DFT results

We ran r²SCAN on cubic antiperovskite K3OBr and found that its crystallographic density Dx is 2.53 g/cm3, its E_hull (compound itself excluded from the hull) is 2 meV per atom and its E_coh per atom is 2.85 eV/atom.
When Ruddlesden-Popper Sr3Mo2O7 in I4/mmm is calculated with r²SCAN, the maximum local magnetic moment is 0.82 μ_B, the saturation magnetization is 0.00 T, the magnitude of the spin polarization at the Fermi level is 0.00 % and the FM stabilisation energy against the most favourable competing order is -135 meV per magnetic atom.